DFT results

- Ta3HfC4 in Pm-3m: r2SCAN compression modulus 316 GPa
- Ga3Zn5Th8Si10 in P3m1, (0001) face: r2SCAN (remark: on the second side of (0001), next to Si and Zn) H2 dissociation barrier starting from the gas-phase molecule at the r2SCAN level 0.93 eV, E_ads(dissociated H2, adjacent fragments, r2SCAN) 0.57 eV, r2SCAN saddle-point energy for H2 dissociation 0.93 eV